Calculations on ZnGa2SiN4 in I-42m (temperature: 300) with r2SCAN+rVV10 yield a highest principal lattice thermal conductivity (LTC) at room temperature from an r2SCAN phonon BTE calculation of 79.16 W/m·K, an isotopically pure average lattice thermal conductivity at room temperature (r2SCAN, BTE) of 85.52 W/m·K, a Γ_4ph/Γ_total of heat-carrying phonons at room temperature (r2SCAN, BTE) of 3.1 %, a phonon mean free path at which the normalized cumulative κL reaches 0.5 (BTE with r2SCAN, T = 300 K) of 436.5 nm, a lattice contribution to the thermal conductivity along a at room temperature (Boltzmann transport, r2SCAN functional) of 79.16 W/m·K and a lattice thermal conductivity along the b axis at room temperature (BTE, r2SCAN) of 79.16 W/m·K. Calculations on Ag2AuSn5P6 (silver gold tin phosphide) in I-42m (temperature: 300) with r²SCAN yield a highest principal lattice thermal conductivity (LTC) at room temperature from an r2SCAN phonon BTE calculation of 0.56 W/m·K, a Γ_4ph/Γ_total of heat-carrying phonons at room temperature (r2SCAN, BTE) of 35.8 %, a phonon mean free path at which the normalized cumulative κL reaches 0.5 (BTE with r2SCAN, T = 300 K) of 12.3 nm, a lattice contribution to the thermal conductivity along a at room temperature (Boltzmann transport, r2SCAN functional) of 0.50 W/m·K, a lattice thermal conductivity along the b axis at room temperature (BTE, r2SCAN) of 0.50 W/m·K and a phonon thermal conductivity along the c axis at room temperature from r2SCAN Boltzmann transport calculations of 0.56 W/m·K. Calculations on VO (vanadium oxide) in Pmmn (temperature: 300, grain: 20) with r²SCAN (remark: without scattering by spins) yield a highest principal lattice thermal conductivity (LTC) at room temperature from an r2SCAN phonon BTE calculation of 57.56 W/m·K, an isotopically pure average lattice thermal conductivity at room temperature (r2SCAN, BTE) of 48.09 W/m·K, a lattice contribution to the thermal conductivity along a at room temperature (Boltzmann transport, r2SCAN functional) of 57.56 W/m·K, a lattice thermal conductivity along the b axis at room temperature (BTE, r2SCAN) of 49.19 W/m·K and a phonon thermal conductivity along the c axis at room temperature from r2SCAN Boltzmann transport calculations of 37.41 W/m·K. Calculations on Ga2MgGeN4 in Pc with r²SCAN yield a highest principal lattice thermal conductivity (LTC) at room temperature from an r2SCAN phonon BTE calculation of 97.74 W/m·K. Calculations on CsInAs4 (cesium indium arsenide) in C2 (temperature: 300) with r2SCAN+rVV10 yield a highest principal lattice thermal conductivity (LTC) at room temperature from an r2SCAN phonon BTE calculation of 2.09 W/m·K, an isotopically pure average lattice thermal conductivity at room temperature (r2SCAN, BTE) of 1.36 W/m·K, a Γ_4ph/Γ_total of heat-carrying phonons at room temperature (r2SCAN, BTE) of 13.2 %, a phonon mean free path at which the normalized cumulative κL reaches 0.5 (BTE with r2SCAN, T = 300 K) of 12.7 nm, a lattice contribution to the thermal conductivity along a at room temperature (Boltzmann transport, r2SCAN functional) of 2.08 W/m·K and a lattice thermal conductivity along the b axis at room temperature (BTE, r2SCAN) of 1.44 W/m·K. With r²SCAN, we obtain for LaCuO2 in Pnma a highest principal lattice thermal conductivity (LTC) at room temperature from an r2SCAN phonon BTE calculation of 5.55 W/m·K. With r²SCAN, we obtain for Ag6Cd3Sb4Se9S3 in R3 a highest principal lattice thermal conductivity (LTC) at room temperature from an r2SCAN phonon BTE calculation of 0.37 W/m·K. Calculations on ordered Mg0.5Cd0.5S in P3m1 (temperature: 300) with r2SCAN+rVV10 yield a highest principal lattice thermal conductivity (LTC) at room temperature from an r2SCAN phonon BTE calculation of 11.79 W/m·K, an isotopically pure average lattice thermal conductivity at room temperature (r2SCAN, BTE) of 9.85 W/m·K, a Γ_4ph/Γ_total of heat-carrying phonons at room temperature (r2SCAN, BTE) of 19.6 %, a phonon mean free path at which the normalized cumulative κL reaches 0.5 (BTE with r2SCAN, T = 300 K) of 44.7 nm, a lattice contribution to the thermal conductivity along a at room temperature (Boltzmann transport, r2SCAN functional) of 11.79 W/m·K and a lattice thermal conductivity along the b axis at room temperature (BTE, r2SCAN) of 11.79 W/m·K. With r²SCAN, we obtain for ZnBeS2 in I-42d (temperature: 300, grain: 20) a highest principal lattice thermal conductivity (LTC) at room temperature from an r2SCAN phonon BTE calculation of 21.13 W/m·K, an isotopically pure average lattice thermal conductivity at room temperature (r2SCAN, BTE) of 22.14 W/m·K, a Γ_4ph/Γ_total of heat-carrying phonons at room temperature (r2SCAN, BTE) of 7.4 %, a phonon mean free path at which the normalized cumulative κL reaches 0.5 (BTE with r2SCAN, T = 300 K) of 245.1 nm, a lattice contribution to the thermal conductivity along a at room temperature (Boltzmann transport, r2SCAN functional) of 21.13 W/m·K and a lattice thermal conductivity along the b axis at room temperature (BTE, r2SCAN) of 21.13 W/m·K. Calculations on tetragonal CdCu2GeSe4 with r²SCAN yield a highest principal lattice thermal conductivity (LTC) at room temperature from an r2SCAN phonon BTE calculation of 4.32 W/m·K. Calculations on MgGd2SiO6 in P21/c (temperature: 300) with r²SCAN (remark: without scattering by spins) yield a highest principal lattice thermal conductivity (LTC) at room temperature from an r2SCAN phonon BTE calculation of 8.73 W/m·K, an isotopically pure average lattice thermal conductivity at room temperature (r2SCAN, BTE) of 7.85 W/m·K, a lattice contribution to the thermal conductivity along a at room temperature (Boltzmann transport, r2SCAN functional) of 8.40 W/m·K, a lattice thermal conductivity along the b axis at room temperature (BTE, r2SCAN) of 6.48 W/m·K and a phonon thermal conductivity along the c axis at room temperature from r2SCAN Boltzmann transport calculations of 8.45 W/m·K. With r²SCAN, we obtain for MgZn7Pd2O10 (magnesium zinc palladium oxide) in P-4m2 (temperature: 300, grain: 20) a highest principal lattice thermal conductivity (LTC) at room temperature from an r2SCAN phonon BTE calculation of 27.60 W/m·K, an isotopically pure average lattice thermal conductivity at room temperature (r2SCAN, BTE) of 24.47 W/m·K, a Γ_4ph/Γ_total of heat-carrying phonons at room temperature (r2SCAN, BTE) of 9.2 %, a phonon mean free path at which the normalized cumulative κL reaches 0.5 (BTE with r2SCAN, T = 300 K) of 54.4 nm, a lattice contribution to the thermal conductivity along a at room temperature (Boltzmann transport, r2SCAN functional) of 27.60 W/m·K and a lattice thermal conductivity along the b axis at room temperature (BTE, r2SCAN) of 27.60 W/m·K.